{"compound": "Be2TeSe", "space_group": "P-4m2", "method": "G₀W₀@r2SCAN", "G0W0 Fermi surface complexity factor for holes": 0.9, "hole mass m_h at the G_0W_0 level (min. over directions) [mₑ]": 0.37, "m_h* (G0W0, heaviest direction) [mₑ]": 0.55, "assured hole Fermi-surface complexity factor N_v*K* at the G₀W₀ level": 0.9, "assured hole density-of-states effective mass (G0W0) [mₑ]": 0.37}